wurtzite GaN, rhodium at an interstitial site, charge 0, spin 1/2, about C1 symmetry, nucleus: Rh with 3 N at 1.92 to 2.29 Å and 5 Ga at 2.21 to 2.62 Å, part of the defect and with the most spin; r2SCAN on HSE06 geometries (remark: transition-metal guests' couplings missed their lab check; the orbital term is left out, and may be large); Fermi contact hyperfine coupling of ¹⁰³Rh 45.9 MHz; anisotropic ¹⁰³Rh hyperfine constant b (A∥ = a + 2b) 17.5 MHz